With RPBE//rev-vdW-DF2, we obtain for adsorbed AlH$_3$(N(CH$_3$)$_3$) on Mo(110) bearing 10.7 preadsorbed O per nm² (cell cross-section 1.12 nm^2) (remark: the same calculation in rev-vdW-DF2 missed its lab check on clean surfaces; the layer rearranges into a higher form than its reference, and a lower one may exist; an adsorbed state may be short-lived; it may split as it lands; the layer has a lower arrangement that the search missed) an adsorption energy, with more negative values meaning stronger binding of -1.43 eV and a coverage-induced change in adsorption energy from the clean surface (positive if weaker) of 1.17 eV. Calculations on H$_2$O on Cl-precovered Ru(0001) (6.9 Cl/nm²) (cell cross-section 1.02 nm^2) with optB88-vdW//rev-vdW-DF2 (remark: the same calculation in rev-vdW-DF2 missed its lab check on clean surfaces) yield an adsorption energy, with more negative values meaning stronger binding of -0.77 eV and a coverage-induced change in adsorption energy from the clean surface (positive if weaker) of -0.16 eV.